Relaxed structures from a DFT study of these cases:
- O on N's site with added H near the interface of Si3N4 on the polar faces of GaN
- O on N's site near the interface of Si3N4 on the polar faces of GaN

They can include metastable forms and reference structures, such as a clean host or a free molecule. Learned potentials proposed many of the starting structures, and made any amorphous part.

A periodic cell (Ga75H22N145OSi50), relaxed in r2SCAN:
293
Lattice="11.4786 0 0 -0.4415 11.4701 0 -0.2932 -0.2245 23.9293" pbc="T T T"
H 7.223 10.367 0.008
N 10.158 1.235 0.439
N 0.032 6.626 0.537
N 9.181 4.403 0.685
N 1.687 0.438 0.826
N 6.986 1.97 0.803
N 3.84 2.709 0.837
N 0.757 3.566 0.83
N 6.131 4.98 0.762
N 2.164 8.857 0.815
N 10.532 9.636 0.766
N 4.301 11.092 0.779
N 3.057 5.771 0.857
N 8.313 7.346 0.913
N 5.267 8.08 0.881
N 7.415 10.424 0.997
Ga 8.733 2.5 1.252
Ga 10.141 7.839 1.34
Ga 9.233 10.979 1.306
Ga 0.402 1.679 1.353
Ga 5.687 3.176 1.415
Ga 10.948 4.874 1.418
Ga 4.752 6.258 1.397
Ga 1.782 7.027 1.351
Ga 0.835 10.188 1.363
Ga 6.519 0.281 1.457
Ga 3.37 0.899 1.455
Ga 2.579 4.077 1.452
Ga 7.843 5.557 1.462
Ga 7.018 8.625 1.508
Ga 3.912 9.339 1.475
N 0.35 1.739 3.328
N 8.787 2.507 3.271
N 10.96 4.832 3.337
N 1.689 7.085 3.33
N 10.113 7.847 3.3
N 0.804 10.13 3.332
N 9.22 10.944 3.284
N 6.521 0.198 3.408
N 3.474 0.934 3.407
N 5.647 3.27 3.377
N 2.563 3.982 3.386
N 7.864 5.551 3.383
N 4.809 6.322 3.376
N 7.032 8.624 3.417
N 3.908 9.353 3.402
Ga 5.265 8.092 3.941
Ga 1.675 0.448 3.983
Ga 10.087 1.242 3.987
Ga 7.002 2.001 3.966
Ga 3.895 2.724 4.029
Ga 0.796 3.505 3.992
Ga 9.203 4.269 3.985
Ga 6.089 5.041 4.038
Ga 3.009 5.788 3.957
Ga -0.048 6.6 4.017
Ga 8.363 7.334 4
Ga 2.101 8.862 3.995
Ga 10.527 9.65 3.964
Ga 7.46 10.44 3.989
Ga 4.336 11.139 4.072
O 5.425 8.156 5.839
N 6.986 1.994 5.937
N 0.783 3.498 5.946
N 9.195 4.282 5.935
N 2.976 5.724 5.892
N 8.365 7.34 5.942
N 2.055 8.904 5.918
N 10.504 9.654 5.925
N 7.459 10.441 5.943
N 1.677 0.464 5.956
N 10.082 1.233 5.95
N 3.9 2.71 5.979
N 6.068 5.088 5.98
N -0.055 6.58 5.96
N 4.333 11.082 6.015
Ga 6.537 0.203 6.603
Ga 3.446 0.931 6.625
Ga 0.368 1.731 6.624
Ga 8.749 2.497 6.587
Ga 5.655 3.265 6.598
Ga 2.555 3.983 6.589
Ga 10.973 4.793 6.587
Ga 7.861 5.562 6.568
Ga 1.755 7.088 6.588
Ga 10.128 7.873 6.596
Ga 7.115 8.661 6.569
Ga 0.779 10.164 6.609
Ga 9.216 10.93 6.607
Ga 4.672 6.324 6.657
Ga 3.82 9.284 6.668
H 3.679 7.636 7.095
N 8.759 2.498 8.539
N 5.668 3.232 8.548
N 10.993 4.79 8.54
N 7.885 5.563 8.503
N 1.708 7.087 8.542
N 10.104 7.906 8.546
N 6.983 8.623 8.494
N 6.548 0.199 8.562
N 3.441 0.973 8.58
N 0.385 1.726 8.597
N 2.574 4.018 8.553
N 4.821 6.253 8.607
N 3.901 9.405 8.611
N 0.813 10.15 8.586
N 9.208 10.909 8.568
Ga 9.211 4.301 9.128
Ga -0.056 6.601 9.139
Ga 8.331 7.351 9.12
Ga 10.084 1.228 9.197
Ga 6.996 1.979 9.191
Ga 3.894 2.756 9.219
Ga 0.833 3.514 9.241
Ga 6.148 4.998 9.184
Ga 3.012 5.8 9.207
Ga 5.219 8.078 9.151
Ga 2.132 8.86 9.229
Ga 7.436 10.398 9.187
Ga 4.32 11.17 9.203
Ga 1.705 0.442 9.285
Ga 10.544 9.68 9.282
N 8.343 7.379 11.034
N 10.063 1.242 11.137
N 9.202 4.341 11.053
N 6.152 4.975 11.132
N -0.061 6.636 11.06
N 5.248 8.049 11.085
N 4.278 11.108 11.136
N 6.996 1.959 11.16
N 3.897 2.76 11.176
N 0.829 3.527 11.24
N 3.004 5.802 11.152
N 2.144 8.834 11.186
N 7.428 10.392 11.154
N 1.718 0.429 11.27
N 10.553 9.743 11.316
Ga 6.48 0.157 11.725
Ga 8.775 2.566 11.7
Ga 10.963 4.868 11.655
Ga 7.877 5.623 11.724
Ga 4.801 6.248 11.706
Ga 10.092 7.898 11.732
Ga 6.999 8.587 11.709
Ga 5.67 3.212 11.786
Ga 1.675 7.051 11.819
Ga 3.932 9.288 11.751
Ga 3.488 0.971 11.878
Ga 0.35 1.712 11.854
Ga 2.604 4.053 11.928
Ga 9.127 10.999 11.866
Ga 0.929 10.105 12.013
H 0.205 1.521 13.392
H 3.765 1.13 13.459
N 6.107 -0.012 13.555
N 8.948 2.949 13.553
N 10.797 5.198 13.588
N 8.087 5.776 13.638
N 5.014 6.098 13.604
N 10 7.82 13.63
N 6.986 8.28 13.597
N 1.404 7.122 13.743
N 4.061 8.677 13.746
N 2.954 4.269 13.802
N 9.028 -0.012 13.933
N 5.582 3.127 13.873
H -0.011 4.534 14.006
N 1.569 9.811 13.961
H 6.553 3.377 14.094
Si 9.154 4.57 14.085
H 4.266 9.615 14.127
Si 8.405 7.419 14.152
Si 5.497 7.606 14.196
Si -0.216 6.835 14.266
Si 4.559 4.644 14.358
H 0.448 2.654 14.452
Si 2.386 8.331 14.483
H 9.328 10.961 14.479
Si 5.599 1.321 14.579
Si 6.964 11.167 14.623
Si 8.837 1.709 14.712
N 0.553 3.393 15.153
N 7.259 1.367 15.283
Si 2.177 3.897 15.269
Si 0.896 10.591 15.255
N 1.521 0.799 15.506
N 10.671 10.636 15.68
N 9.206 4.322 15.752
N 4.657 0.448 15.907
N 10.098 1.829 15.911
N 3.369 2.729 15.851
N 5.696 7.641 15.908
N 8.472 7.855 15.859
N 6.593 10.165 15.931
N -0.385 6.783 16.016
N 4.712 4.824 16.089
Si 10.616 3.452 16.174
N 2.806 8.034 16.172
Si -0.102 0.797 16.283
Si 3.021 1.167 16.281
H 9.048 5.112 16.363
N 1.955 5.247 16.398
Si 7.04 8.579 16.444
Si 9.808 7.578 16.9
Si 4.377 7.918 16.903
N 1.291 10.022 16.898
Si 5.273 10.855 16.921
Si 4.54 3.332 16.982
H 6.425 2.052 17.065
Si 3.45 5.385 17.203
Si 0.503 5.745 17.153
Si -0.361 10.19 17.301
N 4.251 9.568 17.534
N 11.076 4.201 17.615
Si 2.513 9.159 17.604
N 5.699 2.352 17.721
H 6.813 6.035 17.837
N 2.594 1.341 17.929
N 10.306 8.908 17.943
N -0.143 0.308 18.006
N 9.399 6.426 18.089
N 4.067 6.689 18.103
N 6.858 0.111 18.175
N 3.498 3.993 18.2
N 7.089 8.757 18.156
H 2.048 0.6 18.342
H 8.747 2.128 18.646
N 0.608 6.739 18.59
Si 7.928 5.981 18.794
Si 2.672 2.722 18.935
Si 7.375 10.35 18.882
N 9.644 2.196 19.121
Si 10.064 3.877 19.052
Si 5.918 1.265 19.152
N 8.356 4.416 19.336
N 2.11 8.841 19.339
Si 10.364 0.676 19.42
Si 10.569 6.502 19.372
N 8.982 10.662 19.506
Si 10.114 9.287 19.647
Si 6.504 8.115 19.72
Si 4.279 6.267 19.826
Si 1.608 7.259 19.943
N 4.979 -0.074 19.952
N 1.297 3.018 19.962
N 3.811 2.293 20.123
N 10.929 4.968 20.076
N 5.43 4.892 20.168
N 7.5 6.85 20.248
N 2.568 5.851 20.274
N 9.903 7.761 20.319
N 4.897 7.914 20.276
N 6.641 9.744 20.319
N 6.401 2.464 20.37
Si 7.117 4.028 20.436
N 2.144 0.31 20.51
Si 1.126 4.644 20.611
N -0.026 9.88 20.602
Si 1.72 10.055 20.586
Si 3.777 0.733 20.795
Si 4.897 3.359 20.756
Si 4.783 9.728 20.805
N 10.99 0.929 21.136
Si 1.132 1.59 21.054
H -0.386 10.694 21.118
Si 8.696 7.363 21.469
H 0.167 8.226 21.523
N 0.707 7.361 21.563
N 3.14 9.868 21.68
Si 7.264 10.085 21.916
N 8.364 0.278 22.143
N 7.364 4.294 22.175
N 0.775 4.823 22.32
N 8.209 8.738 22.32
N 4.518 3.631 22.414
N 9.547 6.019 22.361
N 5.533 10.14 22.407
H 7.561 0.82 22.483
N 4.081 0.933 22.471
Si 9.803 1.255 22.497
N 1.677 2.296 22.536
N 10.119 3.03 22.516
H 5.496 6.114 22.563
Si -0.162 6.231 22.646
Si 8.969 4.39 22.837
Si 5.788 4.716 22.941
Si 3.43 2.399 23.045
Si 0.38 3.347 23.039
Si 4.053 10.823 22.958
H 1.932 8.629 23.722
H 10.155 9.39 23.675
H 7.977 7.251 23.829
H 5.001 7.906 23.79

A periodic cell (Ga75H22N145OSi50), relaxed in r2SCAN:
293
Lattice="11.4786 0 0 -0.4415 11.4701 0 -0.2932 -0.2245 23.9293" pbc="T T T"
H 7.269 10.205 0.046
N 10.157 1.224 0.45
N 0.018 6.63 0.542
N 9.182 4.403 0.683
N 6.145 4.962 0.736
N 1.682 0.427 0.847
N 7 1.958 0.788
N 3.838 2.721 0.832
N 0.761 3.563 0.841
N 3.04 5.774 0.817
N 2.149 8.857 0.796
N 10.534 9.633 0.795
N 4.304 11.119 0.753
N 5.254 8.077 0.864
N 8.281 7.365 0.952
N 7.41 10.371 1.033
Ga 8.741 2.496 1.25
Ga 4.748 6.24 1.343
Ga 1.779 7.03 1.348
Ga 9.223 10.961 1.329
Ga 6.534 0.264 1.43
Ga 3.369 0.91 1.449
Ga 0.401 1.676 1.363
Ga 5.695 3.163 1.398
Ga 10.95 4.874 1.419
Ga 10.12 7.839 1.355
Ga 3.903 9.359 1.418
Ga 0.841 10.177 1.401
Ga 2.584 4.098 1.471
Ga 7.843 5.558 1.454
Ga 6.954 8.594 1.621
N 0.354 1.738 3.342
N 8.802 2.501 3.27
N 10.969 4.828 3.34
N 4.853 6.237 3.279
N 1.669 7.088 3.322
N 10.078 7.846 3.322
N 3.893 9.457 3.309
N 9.205 10.923 3.311
N 6.545 0.2 3.392
N 3.465 0.973 3.402
N 5.663 3.239 3.363
N 2.574 4.029 3.414
N 7.889 5.54 3.378
N 0.819 10.11 3.375
N 6.907 8.582 3.537
Ga 1.682 0.442 3.983
Ga 10.09 1.229 3.989
Ga 7.021 1.989 3.952
Ga 3.896 2.753 4.02
Ga 0.813 3.513 3.994
Ga 9.219 4.263 3.979
Ga 6.116 5.011 3.985
Ga 3.054 5.862 3.995
Ga -0.058 6.604 4.003
Ga 8.319 7.332 4.023
Ga 5.044 8.031 4.014
Ga 2.171 8.839 4.024
Ga 10.534 9.641 3.979
Ga 7.431 10.407 4.011
Ga 4.345 11.182 4.016
H 3.655 7.629 4.827
N 7.008 1.989 5.931
N 9.215 4.276 5.936
N 6.113 5.052 5.944
N 10.521 9.649 5.945
N 1.687 0.46 5.964
N 10.092 1.226 5.958
N 3.908 2.731 5.978
N 0.804 3.504 5.955
N 3.015 5.757 5.986
N -0.057 6.58 5.958
N 8.353 7.341 5.97
N 2.106 8.898 5.999
N 7.456 10.421 5.969
N 4.354 11.136 5.979
O 5.335 8.122 6.167
Ga 6.559 0.212 6.601
Ga 3.449 0.956 6.613
Ga 0.379 1.732 6.624
Ga 8.765 2.494 6.587
Ga 5.674 3.245 6.585
Ga 2.568 3.99 6.616
Ga 10.984 4.788 6.59
Ga 7.887 5.55 6.567
Ga 4.763 6.25 6.619
Ga 1.721 7.082 6.591
Ga 10.124 7.873 6.604
Ga 7.114 8.655 6.635
Ga 3.855 9.394 6.629
Ga 0.792 10.165 6.634
Ga 9.223 10.923 6.615
N 8.762 2.497 8.541
N 5.67 3.241 8.54
N 10.997 4.79 8.545
N 7.883 5.566 8.504
N 4.795 6.292 8.548
N 1.723 7.087 8.538
N 6.55 0.195 8.563
N 3.452 0.961 8.573
N 0.392 1.727 8.601
N 2.579 4.008 8.575
N 10.118 7.904 8.556
N 7.02 8.633 8.553
N 3.901 9.352 8.551
N 0.817 10.153 8.607
N 9.219 10.912 8.577
Ga 9.211 4.3 9.131
Ga -0.046 6.599 9.143
Ga 8.352 7.347 9.14
Ga 5.247 8.084 9.144
Ga 10.091 1.23 9.202
Ga 6.996 1.983 9.189
Ga 3.903 2.744 9.221
Ga 6.136 5.015 9.164
Ga 3.012 5.795 9.202
Ga 2.132 8.857 9.228
Ga 7.454 10.411 9.208
Ga 4.324 11.143 9.183
Ga 1.711 0.445 9.29
Ga 0.833 3.511 9.251
Ga 10.548 9.682 9.295
N 8.352 7.375 11.048
N 10.067 1.243 11.141
N 9.201 4.341 11.055
N 6.145 4.985 11.111
N 3.01 5.801 11.146
N -0.054 6.634 11.062
N 5.251 8.047 11.077
N 4.281 11.092 11.116
N 6.996 1.962 11.157
N 3.902 2.754 11.175
N 0.829 3.527 11.247
N 2.151 8.832 11.183
N 7.434 10.398 11.169
N 1.722 0.43 11.272
N 10.557 9.744 11.326
Ga 6.479 0.158 11.721
Ga 8.777 2.565 11.702
Ga 10.963 4.868 11.66
Ga 7.875 5.621 11.725
Ga 4.8 6.252 11.708
Ga 10.099 7.898 11.741
Ga 7.004 8.588 11.708
Ga 5.671 3.217 11.781
Ga 1.68 7.049 11.821
Ga 3.936 9.281 11.756
Ga 3.494 0.964 11.87
Ga 0.354 1.711 11.861
Ga 2.607 4.051 11.925
Ga 9.132 11.003 11.883
Ga 0.934 10.104 12.015
H 3.768 1.118 13.45
H 0.206 1.513 13.396
N 6.103 -0.009 13.549
N 8.947 2.949 13.553
N 10.795 5.199 13.59
N 8.083 5.774 13.639
N 5.015 6.1 13.601
N 10 7.818 13.636
N 6.986 8.279 13.595
N 1.404 7.123 13.742
N 4.062 8.678 13.744
N 2.952 4.274 13.797
N 9.029 -0.011 13.937
N 5.581 3.132 13.866
H -0.014 4.533 14.008
N 1.569 9.811 13.96
H 6.553 3.381 14.091
Si 9.152 4.57 14.087
H 4.266 9.615 14.128
Si 8.403 7.418 14.154
Si 5.498 7.607 14.197
Si -0.215 6.834 14.271
Si 4.558 4.646 14.356
H 0.448 2.652 14.453
Si 2.386 8.332 14.483
H 9.326 10.963 14.489
Si 5.596 1.323 14.577
Si 6.961 11.168 14.62
Si 8.836 1.711 14.714
N 0.552 3.394 15.15
N 7.256 1.368 15.279
Si 2.175 3.902 15.265
Si 0.894 10.591 15.253
N 1.519 0.799 15.501
N 10.669 10.636 15.679
N 3.368 2.732 15.842
N 9.205 4.322 15.753
N 4.654 0.449 15.902
N 10.098 1.831 15.91
N 5.695 7.642 15.907
N 8.47 7.855 15.859
N 6.589 10.166 15.926
N -0.386 6.785 16.018
N 4.709 4.828 16.085
Si 10.616 3.454 16.175
N 2.805 8.036 16.169
Si -0.103 0.797 16.283
Si 3.018 1.17 16.276
H 9.045 5.11 16.366
N 1.951 5.252 16.393
Si 7.039 8.582 16.444
Si 9.806 7.58 16.902
Si 4.376 7.921 16.902
N 1.289 10.021 16.895
Si 5.271 10.857 16.919
Si 4.536 3.336 16.978
H 6.423 2.058 17.058
Si 3.446 5.39 17.199
Si 0.501 5.747 17.156
Si -0.363 10.191 17.301
N 4.248 9.57 17.53
N 11.077 4.203 17.614
Si 2.511 9.16 17.604
N 5.694 2.354 17.712
H 6.812 6.042 17.834
N 2.582 1.35 17.92
N 10.304 8.91 17.944
N -0.145 0.309 18.004
N 9.398 6.43 18.091
N 4.063 6.692 18.1
N 6.856 0.113 18.169
N 3.491 3.997 18.191
N 7.087 8.761 18.154
H 2.037 0.609 18.335
N 0.604 6.741 18.592
H 8.745 2.13 18.65
Si 7.925 5.984 18.794
Si 2.664 2.728 18.929
Si 7.373 10.354 18.881
Si 5.912 1.267 19.144
N 9.645 2.198 19.12
Si 10.062 3.88 19.051
N 8.354 4.416 19.324
N 2.106 8.844 19.336
Si 10.363 0.678 19.422
Si 10.565 6.507 19.378
N 8.979 10.666 19.506
Si 10.109 9.29 19.649
Si 6.503 8.119 19.722
Si 4.278 6.269 19.825
N 4.973 -0.073 19.94
Si 1.605 7.261 19.946
N 1.295 3.023 19.964
N 3.814 2.295 20.102
N 10.925 4.97 20.077
N 5.431 4.893 20.156
N 7.497 6.852 20.248
N 2.566 5.854 20.274
N 9.894 7.766 20.323
N 4.894 7.917 20.272
N 6.641 9.749 20.317
N 6.4 2.462 20.359
Si 7.12 4.022 20.426
N 2.138 0.317 20.5
Si 1.121 4.647 20.617
N -0.028 9.883 20.6
Si 1.717 10.062 20.581
Si 4.895 3.361 20.743
Si 3.772 0.739 20.781
Si 4.779 9.732 20.799
N 10.988 0.929 21.137
Si 1.127 1.594 21.054
H -0.388 10.696 21.117
Si 8.688 7.365 21.477
H 0.162 8.227 21.522
N 0.701 7.361 21.564
N 3.137 9.88 21.67
Si 7.255 10.093 21.92
N 8.363 0.279 22.154
N 7.372 4.284 22.16
N 0.766 4.824 22.323
N 8.193 8.738 22.327
N 4.516 3.636 22.399
N 9.54 6.02 22.363
N 5.527 10.149 22.398
H 7.567 0.815 22.521
N 4.077 0.949 22.453
Si 9.803 1.251 22.506
N 1.674 2.298 22.536
N 10.122 3.025 22.524
H 5.513 6.111 22.55
Si -0.17 6.233 22.653
Si 8.97 4.387 22.835
Si 5.799 4.709 22.923
Si 4.053 10.843 22.943
Si 3.427 2.41 23.04
Si 0.381 3.347 23.048
H 1.882 8.628 23.702
H 10.177 9.396 23.703
H 5.049 7.925 23.777
H 7.917 7.323 23.874

A periodic cell (Ga75H22N145OSi50, charge +1, net moment 1 μB), relaxed in r2SCAN:
293
Lattice="11.4786 0 0 -0.4415 11.4701 0 -0.2932 -0.2245 23.9293" pbc="T T T"
H 7.239 10.326 0.017
N 10.155 1.234 0.431
N 0.005 6.634 0.497
N 9.185 4.403 0.667
N 6.15 4.972 0.724
N 1.682 0.452 0.832
N 6.991 1.975 0.784
N 3.847 2.706 0.803
N 0.737 3.562 0.806
N 5.274 8.124 0.838
N 2.173 8.907 0.769
N 10.536 9.644 0.772
N 4.303 11.103 0.772
N 8.293 7.363 0.914
N 7.416 10.42 1.006
Ga 8.738 2.499 1.242
N 3.049 5.794 1.179
Ga 4.866 6.303 1.296
Ga 1.694 7.128 1.261
Ga 10.118 7.854 1.336
Ga 9.231 10.985 1.309
Ga 6.527 0.288 1.441
Ga 3.372 0.899 1.448
Ga 0.381 1.675 1.357
Ga 5.693 3.173 1.397
Ga 2.537 3.969 1.4
Ga 10.94 4.88 1.407
Ga 7.863 5.561 1.446
Ga 0.827 10.21 1.378
Ga 3.914 9.362 1.477
Ga 7.012 8.638 1.551
Ga 3.027 5.84 3.212
N 0.352 1.755 3.334
N 8.793 2.513 3.262
N 10.972 4.841 3.329
N 4.879 6.35 3.328
N 1.638 7.157 3.28
N 10.098 7.856 3.301
N 9.22 10.947 3.29
N 6.53 0.209 3.396
N 3.472 0.961 3.401
N 5.646 3.274 3.358
N 2.558 3.977 3.371
N 7.879 5.554 3.368
N 3.904 9.37 3.409
N 0.812 10.14 3.353
N 6.999 8.628 3.468
Ga 1.677 0.466 3.988
Ga 10.088 1.247 3.99
Ga 7.013 2.009 3.957
Ga 3.902 2.746 4.034
Ga 0.796 3.52 4.008
Ga 9.215 4.27 3.979
Ga 6.113 5.031 4.01
Ga -0.063 6.608 4.01
Ga 8.353 7.337 4.007
Ga 5.23 8.102 3.989
Ga 2.109 8.88 4.016
Ga 10.526 9.656 3.972
Ga 7.46 10.451 4.001
Ga 4.345 11.177 4.049
H 3.004 5.72 5.18
N 7.004 1.994 5.929
N 9.22 4.278 5.932
N 10.527 9.648 5.934
N 1.689 0.461 5.962
N 10.09 1.227 5.954
N 3.901 2.748 5.985
N 0.812 3.512 5.962
N 6.119 5.044 5.953
N -0.063 6.584 5.957
N 8.334 7.343 5.951
O 5.223 8.092 5.983
N 2.133 8.869 5.965
N 7.447 10.42 5.954
N 4.349 11.153 5.994
N 3.02 5.8 6.188
Ga 6.562 0.22 6.614
Ga 3.443 0.967 6.634
Ga 0.371 1.728 6.637
Ga 8.764 2.496 6.594
Ga 5.676 3.239 6.608
Ga 10.98 4.789 6.607
Ga 7.899 5.548 6.576
Ga 10.106 7.881 6.608
Ga 7.083 8.654 6.605
Ga 3.838 9.426 6.646
Ga 0.796 10.164 6.633
Ga 9.222 10.922 6.617
Ga 2.553 3.95 6.687
Ga 4.827 6.245 6.681
Ga 1.663 7.124 6.655
N 8.759 2.497 8.543
N 7.88 5.564 8.507
N 6.989 8.627 8.518
N 6.546 0.196 8.567
N 3.447 0.965 8.585
N 0.388 1.726 8.607
N 5.665 3.242 8.554
N 2.574 4.005 8.614
N 10.996 4.79 8.554
N 4.799 6.297 8.582
N 1.709 7.096 8.573
N 10.106 7.904 8.554
N 3.895 9.351 8.554
N 0.819 10.149 8.599
N 9.213 10.908 8.573
Ga 9.208 4.297 9.143
Ga 8.337 7.349 9.138
Ga 10.085 1.226 9.21
Ga 6.996 1.981 9.204
Ga 6.143 5.008 9.193
Ga 3.005 5.798 9.233
Ga -0.066 6.598 9.167
Ga 5.237 8.091 9.175
Ga 7.446 10.406 9.205
Ga 4.321 11.147 9.197
Ga 1.706 0.444 9.304
Ga 3.905 2.74 9.255
Ga 0.821 3.505 9.281
Ga 2.127 8.865 9.257
Ga 10.545 9.681 9.301
N 8.344 7.376 11.045
N 10.063 1.239 11.146
N 9.199 4.339 11.063
N 6.145 4.98 11.13
N -0.061 6.631 11.078
N 5.247 8.048 11.094
N 4.277 11.089 11.124
N 6.995 1.958 11.166
N 3.902 2.75 11.198
N 3.007 5.799 11.165
N 2.151 8.832 11.2
N 7.432 10.391 11.164
N 1.721 0.426 11.283
N 0.825 3.521 11.267
N 10.557 9.742 11.327
Ga 6.479 0.153 11.726
Ga 8.776 2.562 11.712
Ga 10.958 4.864 11.676
Ga 7.875 5.621 11.735
Ga 4.799 6.248 11.724
Ga 10.093 7.899 11.747
Ga 7.003 8.588 11.721
Ga 5.674 3.212 11.802
Ga 1.675 7.048 11.835
Ga 3.935 9.284 11.78
Ga 3.492 0.959 11.888
Ga 0.348 1.703 11.875
Ga 2.604 4.046 11.943
Ga 9.129 10.998 11.887
Ga 0.929 10.102 12.03
H 0.195 1.502 13.409
H 3.778 1.114 13.469
N 6.104 -0.02 13.552
N 8.944 2.945 13.562
N 10.792 5.194 13.602
N 8.083 5.771 13.646
N 5.016 6.094 13.613
N 10 7.815 13.64
N 6.987 8.275 13.604
N 2.956 4.266 13.809
N 1.404 7.116 13.752
N 4.063 8.672 13.758
N 9.027 -0.017 13.941
N 5.584 3.124 13.878
H -0.015 4.529 14.02
N 1.574 9.804 13.967
H 6.555 3.37 14.107
Si 9.149 4.565 14.097
H 4.267 9.607 14.147
Si 8.405 7.413 14.159
Si 5.5 7.6 14.206
Si -0.216 6.829 14.275
Si 4.562 4.638 14.365
H 0.447 2.646 14.456
Si 2.386 8.324 14.492
H 9.325 10.955 14.49
Si 5.593 1.311 14.579
Si 6.961 11.16 14.623
Si 8.833 1.703 14.719
N 0.552 3.386 15.156
N 7.253 1.358 15.284
Si 2.176 3.889 15.273
Si 0.896 10.586 15.256
N 1.52 0.793 15.504
N 10.671 10.629 15.68
N 9.203 4.315 15.762
N 4.654 0.437 15.906
N 10.095 1.823 15.916
N 3.37 2.721 15.852
N 5.698 7.63 15.915
N 8.473 7.849 15.863
N 6.589 10.155 15.928
N -0.383 6.778 16.021
N 4.716 4.816 16.094
Si 10.615 3.445 16.179
N 2.806 8.027 16.178
Si -0.103 0.79 16.281
Si 3.02 1.158 16.278
H 9.049 5.106 16.375
N 1.957 5.239 16.401
Si 7.041 8.572 16.445
Si 9.81 7.573 16.901
Si 4.378 7.911 16.907
N 1.293 10.018 16.899
Si 5.272 10.845 16.918
Si 4.542 3.323 16.982
H 6.424 2.04 17.057
Si 3.452 5.377 17.203
Si 0.505 5.737 17.153
Si -0.36 10.183 17.3
N 4.253 9.56 17.537
N 11.08 4.195 17.617
Si 2.515 9.155 17.603
N 5.699 2.339 17.717
H 6.813 6.027 17.828
N 2.592 1.331 17.926
N 10.31 8.9 17.946
N -0.142 0.3 18.005
N 9.401 6.421 18.089
N 4.067 6.68 18.104
N 6.864 0.1 18.169
N 3.501 3.985 18.201
N 7.091 8.749 18.156
H 2.038 0.593 18.334
H 8.76 2.122 18.617
N 0.609 6.73 18.591
Si 7.928 5.974 18.786
Si 2.666 2.714 18.926
Si 7.378 10.341 18.88
Si 5.925 1.249 19.14
N 9.642 2.188 19.121
Si 10.067 3.869 19.05
N 8.358 4.407 19.324
N 2.111 8.835 19.337
Si 10.361 0.667 19.413
Si 10.568 6.498 19.371
N 8.981 10.654 19.508
Si 10.114 9.281 19.646
Si 6.502 8.107 19.715
Si 4.28 6.261 19.82
N 4.979 -0.086 19.944
Si 1.611 7.252 19.934
N 1.29 3.011 19.954
N 3.796 2.288 20.124
N 10.93 4.963 20.08
N 5.435 4.886 20.163
N 7.495 6.84 20.242
N 2.571 5.843 20.275
N 9.898 7.755 20.32
N 4.896 7.906 20.276
N 6.64 9.736 20.317
N 6.393 2.452 20.36
Si 7.117 4.011 20.413
N 2.142 0.299 20.502
Si 1.132 4.639 20.599
N -0.027 9.869 20.608
Si 1.717 10.046 20.582
Si 4.892 3.352 20.734
Si 3.776 0.723 20.777
Si 4.781 9.717 20.798
Si 1.129 1.579 21.039
N 10.989 0.92 21.129
H -0.386 10.685 21.12
Si 8.685 7.355 21.46
H 0.173 8.225 21.515
N 0.706 7.354 21.554
N 3.137 9.857 21.68
Si 7.261 10.074 21.913
N 8.363 0.266 22.142
N 7.368 4.275 22.152
N 0.787 4.823 22.321
N 9.534 6.005 22.342
N 8.197 8.722 22.326
N 4.51 3.633 22.397
N 5.53 10.126 22.407
H 7.561 0.81 22.485
N 4.085 0.924 22.454
Si 9.803 1.241 22.482
N 1.673 2.289 22.524
N 10.117 3.021 22.499
H 5.497 6.107 22.548
Si -0.183 6.224 22.605
Si 8.968 4.38 22.816
Si 5.805 4.701 22.896
Si 4.053 10.817 22.946
Si 3.431 2.387 23.008
Si 0.365 3.336 23.009
H 1.949 8.737 23.678
H 10.174 9.405 23.678
H 7.945 7.307 23.832
H 5.047 8.026 23.753
